* Ni₃₄Mn₃O₄₀ (I4/mmm, no. 139): r²SCAN+U (remark: without scattering by spins) average lattice thermal conductivity of the isotopically pure crystal at 300 K (BTE, r2SCAN+U) 16.70 W/mK
* Ba2Bi (I4/mmm): r²SCAN, intrinsic part, bands filled at 300 K unconventional spin Hall conductivity (r²SCAN, spin polarisation along the spin flow) 61 ħ/e S/cm, spin Hall conductivity (r2SCAN) -10 ħ/e S/cm